Calculated properties

At the HSE06 on r2SCAN geometries level, an O atom (bonded to 2 In and 2 Zn at 1.96 to 2.22 Å) in non-crystalline In–Ga–Zn oxide with [In]:[Ga]:[Zn] = 2:1:1 (melt-quench model no. 3, without defects) (remark: such values missed their lab check; a learned potential made the glass) shows an oxygen-17 quadrupolar coupling C_Q of 2.21 MHz. At the LAK on r2SCAN geometries level, an O atom (bonded to 4 In at 2.14 to 2.23 Å) in non-crystalline In–Ga–Zn oxide with [In]:[Ga]:[Zn] = 10:1:1 (melt-quench model no. 1, without defects) (remark: such values missed their lab check; a learned potential made the glass) shows an oxygen-17 quadrupolar coupling C_Q of 2.02 MHz. At the HSE06 on r2SCAN geometries level, an O atom (bonded to 1 In and 2 Ga; 2.76 Å from the defect) at an O vacancy holding one H (charge -1; as H on metal; the missing O was bonded to 1 Ga and 3 Zn; nearest metals Ga at 1.7 Å, Zn at 1.8 Å, Zn at 2.1 Å, Ga at 3.7 Å and In at 3.7 Å) in amorphous InGaZnO4 of low density (4.75 g/cm³) (remark: such values missed their lab check; a learned potential made the glass; it may ionize in a larger cell; metals trap two of the electrons, and in HSE06 such forms are almost never as stable as charge +1) shows an oxygen-17 quadrupolar coupling C_Q of 4.74 MHz. At the LAK on r2SCAN geometries level, an O atom (bonded to 1 Ga and 3 Zn; 3.51 Å from the defect) at an O vacancy holding one H (charge -1; as H on metal; the missing O was bonded to 2 Ga and 1 Zn; nearest metals Ga at 1.9 Å, Zn at 1.9 Å, Ga at 2.4 Å, Zn at 3.2 Å and Ga at 3.3 Å) in amorphous Ga-Zn-O with Ga:Zn = 1:1 (remark: such values missed their lab check; a learned potential made the glass; metals trap two of the electrons, and in HSE06 such forms are almost never as stable as charge +1) shows an oxygen-17 quadrupolar coupling C_Q of -1.87 MHz. According to r2SCAN, an O atom (bonded to 1 In, 2 Ga and 1 Zn; 3.07 Å from the defect) at an O vacancy holding one H (charge +1; as H on metal; the missing O was bonded to 2 In and 2 Ga; nearest metals Ga at 1.8 Å, Ga at 2.1 Å, In at 2.5 Å, In at 2.5 Å and Zn at 3.2 Å) in non-crystalline In–Ga–Zn oxide with [In]:[Ga]:[Zn] = 4:2:3 (remark: such values missed their lab check; a learned potential made the glass) has an oxygen-17 quadrupolar coupling C_Q of -3.24 MHz and an EFG asymmetry parameter η of 0.78. At the LAK on r2SCAN geometries level, an O atom (bonded to 2 In and 1 Zn; 2.59 Å from the defect) at interstitial H (charge -1; as H on metal; nearest metals Zn at 1.7 Å, In at 2.0 Å, In at 2.6 Å, Zn at 3.0 Å and Ga at 3.1 Å) in non-crystalline In–Ga–Zn oxide with [In]:[Ga]:[Zn] = 5:1:6 (remark: such values missed their lab check; a learned potential made the glass; usually not the lowest form at this charge; the sign means little, as η is near 1) shows an oxygen-17 quadrupolar coupling C_Q of 2.83 MHz. At the LAK on r2SCAN geometries level, an O atom (bonded to 2 Ga and 2 Zn at 1.81 to 2.32 Å) in non-crystalline In–Ga–Zn oxide with [In]:[Ga]:[Zn] = 1:2:1 (melt-quench model no. 2, without defects) (remark: such values missed their lab check; a learned potential made the glass) shows an oxygen-17 quadrupolar coupling C_Q of 3.84 MHz. According to HSE06 on r2SCAN geometries, an O atom (bonded to 4 In; 2.77 Å from the defect) at interstitial H (charge -1; as H on metal; nearest metals In at 1.7 Å, In at 1.9 Å, In at 2.7 Å, In at 2.8 Å and In at 3.4 Å) in amorphous In-Zn-O with In:Zn = 1:1 (remark: such values missed their lab check; a learned potential made the glass; usually not the lowest form at this charge) has an oxygen-17 quadrupolar coupling C_Q of 2.11 MHz.